Sr2Pt3ZnAl4 (space group P-4m2) by r2SCAN meta-GGA -> colour parameter L* 85, CIE 1976 a* coordinate -2, b* coordinate in CIELAB colour space 3, CIELAB chroma C* 4
CoScF5 (space group C2/c) by r2SCAN+U -> largest local spin moment inside an integration sphere 2.60 μB
KSrMnI5 (space group C2/c) by r2SCAN+U+rVV10 -> calculated minimum vertical gap between the valence and conduction bands 3.89 eV, calculated Eg (with SOC) 3.65 eV
K2NdAcO4 (space group P2/m) by HSE06 hybrid DFT (remark: 4f levels left out) -> calculated minimum vertical gap between the valence and conduction bands 4.79 eV, calculated Eg (with SOC) 4.45 eV, calculated direct gap Eg,dir with spin-orbit coupling included 4.56 eV
Ra2Cu2ThSe5 (space group C2/m) by r2SCAN+rVV10 -> mean net atomic charge of Ra from Bader analysis 1.48 e, mean net atomic charge of Cu from Bader analysis 0.33 e, mean net atomic charge of Th from Bader analysis 2.18 e, mean net atomic charge of Se from Bader analysis -1.16 e
BaCoSi2 (space group Pmmn) by r2SCAN meta-GGA -> barium electric field gradient (Vzz) -10.9 ×10²¹ V/m², EFG asymmetry (Ba) 0.95, size of the Ba NMR quadrupolar coupling CQ 62.4 MHz, highest Ba NQR frequency 35.6 MHz, cobalt electric field gradient (Vzz) 2.75 ×10²¹ V/m², EFG asymmetry (Co) 0.52
Ti2TaPtN (space group P4/mmm) by r2SCAN meta-GGA -> cell volume per atom 14 Å3/atom
Y2SnSe4 (space group Cmcm) by HSE06 hybrid DFT -> calculated electronic band gap 1.5 eV
ScNiRh2B (space group P4/mmm) by r2SCAN meta-GGA -> cell volume per atom 13 Å3/atom
Sc2AlB6 (space group Pbam) by r2SCAN meta-GGA (remark: metallic, and in good metals electrons carry most of the heat) -> bulk-to-shear modulus ratio 1.09, compressional wave velocity 11.2 km s⁻¹, S-wave velocity VS 7.17 km s⁻¹, Debye velocity 7.88 km s⁻¹, characteristic Debye temperature Θ 1107 K, minimum phonon thermal conductivity 3.2 W m⁻¹ K⁻¹
MgIn2S4 (space group I-42m) by r2SCAN+rVV10 -> magnesium electric field gradient (Vzz) -0.098 ×10²¹ V/m², EFG asymmetry (Mg) 0.00, size of the Mg NMR quadrupolar coupling CQ 0.469 MHz, highest Mg NQR frequency 0.141 MHz, indium electric field gradient (Vzz) -0.51 ×10²¹ V/m², EFG asymmetry (In) 0.00
SrSn2Te4 (space group Cmcm) by r2SCAN+rVV10 -> σ_abs/V for a small spherical nanoparticle in water at λ = 400–700 nm 11 μm²/μm³, σ_abs/V for a small spherical nanoparticle in water at λ = 700–1350 nm 3.7 μm²/μm³
Ag8TeCl6 (space group R-3) by r2SCAN meta-GGA -> tellurium electric field gradient (Vzz) 20.8 ×10²¹ V/m², EFG asymmetry (Te) 0.00, chlorine electric field gradient (Vzz) 6.04 ×10²¹ V/m², EFG asymmetry (Cl) 0.45, size of the Cl NMR quadrupolar coupling CQ 11.9 MHz, highest Cl NQR frequency 6.16 MHz
RbBi3O4Cl2 (space group Amm2) by r2SCAN meta-GGA -> average Bader volume of Rb 23.5 Å^3, average Bader volume of Bi 21.4 Å^3, average Bader volume of O 14.1 Å^3, average Bader volume of Cl 31.4 Å^3
MgNiCrO(PO4)2 (space group Pnma) by r2SCAN+U shifted to the HSE06 gap -> long-wavelength refractive index 1.84, high-frequency dielectric constant ε∞ 3.40, index of refraction at 589 nm 1.92, long-wavelength birefringence 0.165, birefringence at a wavelength of 589 nm 0.263, photon energy hν at the 1 per micron onset of direct absorption 2.71 eV
Sc5Zn2Sb (space group I4/mcm) by r2SCAN meta-GGA -> wavelength of the reflectance dip 410 nm, R_min at the reflectivity dip 34 %
CaRuSi (space group P4/nmm) by r2SCAN meta-GGA -> ε1 at 633 nm 4.8, absorptive part ε2 of the complex permittivity for 633 nm light 11
W2MoSe2S4 (space group P3m1) by r2SCAN+rVV10 shifted to the HSE06 gap -> calculated absorption onset relative to the band gap 0.92 eV, photon energy hν at the 10 per micron onset of direct absorption 2.13 eV, direct-transition absorption coefficient α(589 nm) 9.2 per μm, ideal solar cell efficiency for a 0.5 μm thick absorber with direct absorption only 11.6 %
Rb2LiSb (space group Cmcm) by r2SCAN+rVV10 -> rubidium electric field gradient (Vzz) -2.86 ×10²¹ V/m², EFG asymmetry (Rb) 0.71, size of the Rb NMR quadrupolar coupling CQ 9.24 MHz, highest Rb NQR frequency 5.00 MHz, lithium electric field gradient (Vzz) -0.37 ×10²¹ V/m², EFG asymmetry (Li) 0.03
NaMgIn(SO4)3 (space group R3c) by r2SCAN meta-GGA -> calculated minimum vertical gap between the valence and conduction bands 4.60 eV
Sc4Pd2AgAu (space group R-3m) by r2SCAN meta-GGA -> σ_abs/V for a small spherical nanoparticle in water at λ = 400–700 nm 29 μm²/μm³, σ_abs/V for a small spherical nanoparticle in water at λ = 700–1350 nm 7.9 μm²/μm³
Ni7Ir3 (space group C2/m) by r2SCAN meta-GGA -> minimum Ni–Ni interatomic distance 2.50 Å, nearest-neighbour bond length d(Ni–Ir) 2.51 Å
molybdic oxide (space group R3c) by GW (G₀W₀@r2SCAN) -> calculated electronic band gap 4.0 eV [experimental value: MoO3 (Pnma): optical gap 3.05 eV (approximate)]
TlBr2Cl (space group Pnna) by r2SCAN+rVV10 shifted to the HSE06 gap -> long-wavelength refractive index 2.22, high-frequency dielectric constant ε∞ 4.92, index of refraction at 589 nm 2.43, long-wavelength birefringence 0.092, birefringence at a wavelength of 589 nm 0.077, photon energy hν at the 1 per micron onset of direct absorption 2.42 eV